Computed values

- B–N bond breaking in the BN model cluster B(NH$_2$)$_2$–NHB(NH$_2$)$_2$ by H$_3$PO$_4$ in water, explicit solvation by 3 further H2O, 1 mol dm⁻³ etchant, by an associative mechanism: r2SCAN-D4/SMD//B3LYP-D4 (remark: this method missed its lab check) G(reactant complex) − G(separated reactants) at 25 °C -11.2 kJ/mol, G(TS1) − G(separated reactants) for B–O bond formation with H transfer at 25 °C 14.5 kJ/mol, Gibbs free energy at 25 °C of adduct intermediate Int1 referenced to the infinitely separated reactants -63.2 kJ/mol, Gibbs energy ΔG of transition state 2 (transfer of hydrogen) relative to the infinitely separated reactants at 25 °C -51.5 kJ/mol, ΔG of the second intermediate vs. separated reactants (adduct, 25 °C) -48.3 kJ/mol, TS3 free energy referenced to the free reactants (H transfer, 25 °C) -47.0 kJ/mol
- amorphous Ga-Zn oxide (Ga:Zn = 1:5), Zn atom (with a share of the trapped electrons; neighbours O at 1.99, 2.00 and 2.17 Å; nearest metal Ga at 2.44 Å; 1.78 Å from the defect) at an O vacancy holding one H (charge -1; as H on metal; the missing O was bonded to 1 Ga and 3 Zn; nearest metals Ga at 1.6 Å, Zn at 1.8 Å, Zn at 2.1 Å, Zn at 2.7 Å and Ga at 3.2 Å): HSE06 on r2SCAN geometries (remark: such values missed their lab check; a learned potential made the glass; metals trap two of the electrons, and in HSE06 such forms are almost never as stable as charge +1; the sign means little, as η is near 1) nuclear quadrupole coupling constant C_Q of ⁶⁷Zn 25.9 MHz, electric field gradient asymmetry parameter 0.94
- α-cristobalite SiO$_2$ (101) with silanol number α$_{OH}$ = 4.9 nm⁻² (single silanols), C atom (in C9H22O4V; bonded to 3 H and C; one of 6 alike) of the adsorbed product of the step O-H* + VO(OiPr)3 → O-V(OH)(OiPr)3*, at a coverage of 0.61/nm²: r2SCAN ΔSCF on r2SCAN+rVV10 geometries (remark: its lab check passed, but had no case like this; the product may have lower forms) binding energy E$_b$ of the carbon 1s level with respect to the vacuum level of the surface without adsorbates (calibrated to one measured line) 290.35 eV
- GeSe$_2$ glass, reaction Ge-Se + HF → Ge-F + H-Se of one molecule with one Ge-Se bond, breaking one 2.44 Å bond, chosen for its low saddle-point energy, between an attacked Ge with 2 Se ligands and a leaving Se linking 2 Ge at an angle of 94°: r2SCAN+rVV10 (remark: this method missed its lab check on reaction energies; a learned potential made the glass; the attacked bond doesn't fully break) energy of reaction from the separated gas molecule and glass, negative when energetically favored 0.06 eV
- β-Si$_3$N$_4$(0001) (NH$_2$: 6.0 nm⁻², NH: 6.0 nm⁻²), band of the N-H stretch of NH bonded to Hf and N (one mode per cell) at the reacting site after the step N-HfCl3* + N2H4 → N-HfCl2(NHNH2)* + HCl (earlier: HfCl4 binds at N-H and loses Cl as HCl), lateral cell size 1.5 nm²: DFT (PBEsol) (remark: not checked against measurements; the product may have lower forms; rough, from few k-points) integrated IR absorption intensity per cell, summed over both in-plane polarisations 4.9 km/mol
- GaN, interstitial F atom complexed with Ca incorporated on the Ga sublattice, charge -1, spin 1/2, about C1 symmetry, nucleus: F with 3 Ga at 2.00 to 2.19 Å, 1 Ca at 2.19 Å and 1 N at 2.25 Å, part of the defect, 2.25 Å from the atom with the most spin: HSE06 hybrid DFT spin density integrated over the atom's Voronoi cell 0.036 electrons, N$_s$↑ − N$_s$↓ in the atom's PAW sphere 0.001 electrons, PAW-sphere p spin population of the atom 0.032 electrons
- uncovered (0001) face of ruthenium, band of the symmetric Ru-N stretch of N bonded to two C and two Ru (mixed with the motion of the slab's own bonds; one mode per cell) at the reacting site after the step SiMe3* → SiMe2* + Me* (earlier: SiMe3(NMe2) dissociates at its bond to NMe2), lateral cell size 1.0 nm²: r2SCAN+rVV10 (remark: the product may have lower forms) average length of the stretching bonds 2.142 angstrom, Cartesian harmonic force constant k coupling the two atoms along their bond 5.2 eV/Å², assigned motion's contribution to the vibrational band 37 %
- hexagonal HfB$_2$ (P6/mmm), vacancy-assisted Co migration, Hf sublattice, paired with V_Hf, rich limits at the elemental references or the onset of spontaneous vacancy formation, other compounds not considered: RPBE on r2SCAN geometries (remark: the same calculation in r2SCAN missed its lab check; may not be converged with the cell's size; an upper bound; diffusion in real samples may be far faster) diffusion activation energy at the equilibrium vacancy concentration under Hf-rich conditions 8.80 eV, diffusion activation energy at the equilibrium vacancy concentration under B-rich conditions 5.87 eV
- hydroxylated (0001) surface of hexagonal La$_2$O$_3$ with 10.0 OH groups per nm², surface O atom (bonded to 2 La, and to Si of the adsorbate; 0.1 Å above the adsorbate-free surface's top heavy atom) beside reacted SiCl4 (split into Cl3Si (on O) and Cl (on La)), at a coverage of 0.83/nm²: r2SCAN on r2SCAN+rVV10 geometries (remark: one of several forms of this termination; the surface is metastable, as it has a lower form; other products may be lower) ground-state Bader charge of O -1.53 e
- monoclinic ZrO$_2$, Ir incorporated on the Zr sublattice, total magnetization (μB): 1 for q = 0, 0 for q = -1: r2SCAN + one-dimensional multiphonon theory with HSE06 coupling (remark: other routes probably dominate; such values missed their lab check badly, and real capture can be far faster) direct multiphonon electron capture cross-section at 300 K, charge state 0 5.9e-21 cm²
- Ge, substitutional C impurity complexed with a substitutional Al impurity, at the measured lattice, charge -1, C3v symmetry, local vibrational mode: the 3rd highest of 4, 2-fold degenerate: r2SCAN meta-GGA (remark: less sure, as it changed much with one k-point) harmonic wavenumber 337 cm-1
- corundum (Al$_2$O$_3$), native Al interstitial, net spin moment: 0 μB for charge +1, 1 μB for charge 0, metastable defect configuration for charge +1: HSE06 hybrid DFT (remark: a lower electronic state was found; from an extrapolated curve; such barriers missed their lab check, and real ones can be far lower) classical electron capture barrier at charge +1 from the configuration coordinate diagram 0.23 eV, non-radiative electron-capture barrier by Marcus theory, starting from charge state +1 0.19 eV, hole capture barrier from Marcus theory (initial charge state 0) 2.24 eV
- monoclinic HfO2(001) on amorphous SiO2, O atom (bonded to 3 Hf at 1.97 to 2.26 Å; 5.0 Å from the defect's centre; 2.0 Å into the monoclinic HfO2 from the interface) at a regular Si atom (as a self-trapping site) (charge -2; 1.4 Å into the amorphous SiO2 from the interface) in a stack: r2SCAN ΔSCF on HSE06 geometries (remark: atoms' shifts narrowly missed their lab check; one small model of the interface; atoms move off their sites) O 1s XPS chemical shift from the mean line inside the monoclinic HfO$_2$ layer of the defect-free stack -1.23 eV
- interstitial F at the coincidence interface of tetragonal MoSi2(110) with O-terminated α-quartz SiO2(0001), one solute atom per 1.59 nm², matched at 9:7 surface cells, rotated by 19°, SiO2 strained by 4.4% and 4%: DFT (PBEsol) (remark: not checked against measurements; an idealized interface, with no sites tried inside the SiO2; the partner has distorted) interstitial segregation energy from bulk MoSi$_2$ at the lowest-energy segregation site (negative if exothermic) -6.64 eV
- C (Fd-3m), Se on C's site, charge -1, spin 1/2, about Cs symmetry, nucleus: C with 3 C at 1.51 to 1.52 Å and 1 Se at 1.87 Å, 1.87 Å from the atom with the most spin, the lower in isotropic coupling's size of 2 such: DD-PBE0 on HSE06 geometries (remark: this charge is never the stable one; probably depends on the cell's size) ¹³C Fermi contact term a 126 MHz, ¹³C anisotropic hyperfine parameter b (A∥ = a + 2b) 6.83 MHz, spin density integrated over the atom's Voronoi cell 0.075 electrons
- InN, Y incorporated on the In sublattice, charge state q = 0: r2SCAN meta-GGA nearest-neighbor Y–N distance (3 N atoms) 2.24 angstrom, Y–N bond-stretching stiffness for each of the 3 N atoms closest to Y 7.7 eV/Å², distance between Y and its 4th closest N neighbour 2.25 angstrom, bond-stretching force constant k between Y and its 4th closest N atom 7.0 eV/Å²